substitutional Si on the W site in amorphous WSi₂, mean over sites by DFT (r2SCAN) (remark: not checked against measurements; a learned potential made the glass; some hops differ from the host atom's; only 2 sites gave a value; sites were chosen for an easy hop of the host's atom) => vacancy binding energy, Eb, with a neighbouring W vacancy (positive if attractive) 0.15 eV, activation energy of the vacancy hop relative to that of W itself (difference in barriers minus vacancy binding) -1.08 eV
substitutional Ti on the W site in amorphous Ni₅₅W₄₅, mean over sites by DFT (r2SCAN) (remark: not checked against measurements; a learned potential made the glass; only 1 site gave a value; sites were chosen for an easy hop of the host's atom) => vacancy binding energy, Eb, with a neighbouring W vacancy (positive if attractive) 0.07 eV, Em (hop into adjacent W vacancy) 0.31 eV
substitutional Y on the W site in amorphous W₂C, mean over sites by PBEsol on r²SCAN geometries (remark: not checked against measurements; a learned potential made the glass; sites were chosen for an easy hop of the host's atom) => vacancy binding energy, Eb, with a neighbouring W vacancy (positive if attractive) 0.69 eV
La on W's site in amorphous WN, mean over sites by RPBE on r²SCAN geometries (remark: not checked against measurements; a learned potential made the glass; only 1 site gave a value; sites were chosen for an easy hop of the host's atom) => vacancy binding energy, Eb, with a neighbouring W vacancy (positive if attractive) 0.01 eV
substitutional Al on the W site in amorphous W₃₉Si₂₃N₃₈, mean over sites by PBEsol on r²SCAN geometries (remark: not checked against measurements; a learned potential made the glass; some hops don't start from their lowest state; sites were chosen for an easy hop of the host's atom) => vacancy binding energy, Eb, with a neighbouring W vacancy (positive if attractive) 0.14 eV, activation energy of the vacancy hop relative to that of W itself (difference in barriers minus vacancy binding) -1.18 eV
Hf on W's site in amorphous W36Si14N50, mean over sites by PBEsol on r²SCAN geometries (remark: not checked against measurements; a learned potential made the glass; only 2 sites gave a value; sites were chosen for an easy hop of the host's atom) => vacancy binding energy, Eb, with a neighbouring W vacancy (positive if attractive) 0.40 eV, activation energy of the vacancy hop relative to that of W itself (difference in barriers minus vacancy binding) -0.85 eV
Be on W's site in amorphous W2C, mean over sites by DFT (r2SCAN) (remark: not checked against measurements; a learned potential made the glass; some hops differ from the host atom's; sites were chosen for an easy hop of the host's atom) => vacancy binding energy, Eb, with a neighbouring W vacancy (positive if attractive) -0.21 eV, activation energy of the vacancy hop relative to that of W itself (difference in barriers minus vacancy binding) -0.26 eV